When substitutional Mn on the Fe site (site 2 of 5) in Fe7CoB4 (space group No. 38) (1 out of 21) is calculated with HSE06, the density of states within about 0.4 eV of the Fermi level is 0.300 states/eV per atom, the spin polarisation near the Fermi level is -19.49 %, the net spin moment of the cell is 63.1 μB and the largest spin moment on one atom is 3.422 μB.
When Ni8AgCu3Sn4 (space group No. 123) is calculated with LDA, the density of states within about 0.4 eV of the Fermi level is 0.576 states/eV per atom.
When a neutral Ta vacancy (site 1 of 3) in HfTa5W6 (space group No. 12) (24-atom supercell) is calculated with PBEsol, the density of states within about 0.4 eV of the Fermi level is 0.939 states/eV per atom.
We ran r²SCAN on a neutral Ag interstitial in Ag9In4 (space group P-43m) (52-atom cell) (remark: doubtful) and found that its density of states within about 0.4 eV of the Fermi level is 0.246 states/eV per atom.
When Sn substituting for Nb in NbRh3 (space group Pm-3m) (11.1% Sn) is calculated with r²SCAN, the density of states within about 0.4 eV of the Fermi level is 0.617 states/eV per atom.
We ran LDA on a neutral interstitial H atom in CaCu6O8 (space group No. 225) (30-atom supercell) and found that its density of states within about 0.4 eV of the Fermi level is 0.453 states/eV per atom.
When substitutional Cr on the vanadium site in TaVSi2As2 (space group No. 99) (1 out of 4) is calculated with PBEsol, the density of states within about 0.4 eV of the Fermi level is 0.338 states/eV per atom, the spin polarisation near the Fermi level is 9.79 %, the net spin moment of the cell is 0.632 μB and the largest spin moment on one atom is 0.656 μB.
When a neutral Ru vacancy in Mo5RuPtAl (space group Pmm2) (32-atom cell) is calculated with r²SCAN, the density of states within about 0.4 eV of the Fermi level is 0.643 states/eV per atom.
We ran r2SCAN+rVV10 on a neutral Zn vacancy in ZnCr2Te4 (space group No. 227) (28-atom supercell) and found that its density of states within about 0.4 eV of the Fermi level is 0.261 states/eV per atom, its spin polarisation near the Fermi level is 36.86 %, its net spin moment of the cell is 22.87 μB and its largest spin moment on one atom is 3.251 μB.
We ran HSE06 on Na substituting for Ag in Ag2InSnTe4 (space group I-42m) (1 in 8) and found that its density of states within about 0.4 eV of the Fermi level is 0.247 states/eV per atom.
When BaMgAuZn (space group No. 160) is calculated with PBEsol, the density of states within about 0.4 eV of the Fermi level is 0.580 states/eV per atom.
We ran PBEsol on Cu3Au-type VPt3 and found that its density of states within about 0.4 eV of the Fermi level is 1.012 states/eV per atom, its spin polarisation near the Fermi level is 66.97 % and its largest spin moment on one atom is 1.443 μB. In the lab, VPt3 (phase not stated) shows an ordered moment of 1 μB (for V, 1.7 K, atomically ordered).
We ran r²SCAN on Ta3W3Mo2 (space group No. 2) and found that its density of states within about 0.4 eV of the Fermi level is 0.510 states/eV per atom.
We ran HSE06 on substitutional S on the Br site in WOBr2I2 (space group No. 12) (with 25% sulfur) (remark: doubtful) and found that its density of states within about 0.4 eV of the Fermi level is 0.402 states/eV per atom.
We ran rVV10 on Ru2Cl5Br (space group No. 38) and found that its density of states within about 0.4 eV of the Fermi level is 0.758 states/eV per atom.
When a neutral Ti vacancy in Ti6N2O (space group No. 162) (27-atom supercell) is calculated with HSE06, the density of states within about 0.4 eV of the Fermi level is 0.482 states/eV per atom.
We ran rev-vdW-DF2 on substitutional Al on the Ge site in PtNi3GeSi3 (space group No. 146) (1 out of 4) (remark: doubtful: the average over energy may be far from the value at the Fermi level itself, and can even change the other way) and found that its density of states within about 0.4 eV of the Fermi level is 0.386 states/eV per atom.
We ran LDA on NiAs-type zirconium monotelluride and found that its density of states within about 0.4 eV of the Fermi level is 0.493 states/eV per atom.
We ran optB88-vdW on a neutral P-on-Al antisite defect (site 2 of 3) in GaAl3PSb3 (space group No. 160) (32-atom supercell) and found that its density of states within about 0.4 eV of the Fermi level is 0.104 states/eV per atom.
When a neutral In-on-Al antisite (site 2 of 3) in Sr2Zn3InAl4 (space group P-4m2) (30-atom cell) is calculated with r2SCAN+D3(BJ), the density of states within about 0.4 eV of the Fermi level is 0.297 states/eV per atom.
When Co substituting for Fe in FeSi (space group Pm-3m) (1 in 16) is calculated with r²SCAN, the density of states within about 0.4 eV of the Fermi level is 0.228 states/eV per atom, the spin polarisation near the Fermi level is 36.77 %, the net spin moment of the cell is 1.711 μB and the largest spin moment on one atom is 0.930 μB.
When substitutional Sb on the Nb site in Nb3Au (space group No. 223) (with 4.17% antimony) is calculated with HSEsol, the density of states within about 0.4 eV of the Fermi level is 0.819 states/eV per atom.
We ran optB88-vdW on a neutral Te-on-S antisite defect (site 5 of 5) in Nb2W2S5Te3 (space group No. 156) (36-atom supercell) and found that its density of states within about 0.4 eV of the Fermi level is 0.467 states/eV per atom.
We ran v2-sregTM on ScZrCoGe2 (space group No. 12) and found that its density of states within about 0.4 eV of the Fermi level is 0.602 states/eV per atom.
When Ba3Sr2CaPd3Ag3 (space group No. 5) is calculated with HSE06, the density of states within about 0.4 eV of the Fermi level is 0.432 states/eV per atom and the energy of mixing from BaSrPdAg and BaCaPdAg in the Amm2 structure is 1.270 meV/atom.
We ran SOGGA11 on Mn5B2Ge (space group No. 69) and found that its density of states within about 0.4 eV of the Fermi level is 1.027 states/eV per atom, its spin polarisation near the Fermi level is 11.29 % and its largest spin moment on one atom is 1.326 μB.
We ran HSE06 on ScHf2Si2 (space group No. 127) and found that its density of states within about 0.4 eV of the Fermi level is 0.603 states/eV per atom.
When W4Sn2TeS7Se4 (space group P1) is calculated with r2SCAN+rVV10, the density of states within about 0.4 eV of the Fermi level is 0.237 states/eV per atom.
We ran r2SCAN+D3(BJ) on WTiMo2Se7S (space group No. 1) (mid pair) and found that its density of states within about 0.4 eV of the Fermi level is 0.310 states/eV per atom.
We ran HSEsol on a neutral Au vacancy in GdAuCu4 (space group F-43m) (24-atom cell) and found that its density of states within about 0.4 eV of the Fermi level is 0.348 states/eV per atom, its spin polarisation near the Fermi level is -1.52 %, its net spin moment of the cell is 28.73 μB and its largest spin moment on one atom is 7.097 μB.
We ran r²SCAN on a neutral Pt vacancy (11-fold site) in Pt5AlSn (space group No. 123) (28-atom supercell) and found that its density of states within about 0.4 eV of the Fermi level is 0.452 states/eV per atom.
When substitutional Cd on the In site (site 2 of 3) in MgLa2Zn3In4 (space group No. 21) (1 out of 12) is calculated with HISS, the density of states within about 0.4 eV of the Fermi level is 0.288 states/eV per atom.